First-principles data

- diamond cubic Si (space group Fd-3m), Ca at an interstitial site, charge +1, spin 1/2, about C3v symmetry, nucleus: Si with 4 Si at 2.35 to 2.36 Å, 8.07 Å from the atom with the most spin, mean of 6 alike: HSE06 (remark: probably depends on the cell's size; the isotropic part lacks core polarization) isotropic ²⁹Si hyperfine coupling a -14.1 MHz, axial ²⁹Si hyperfine coupling b (A∥ = a + 2b) -0.17 MHz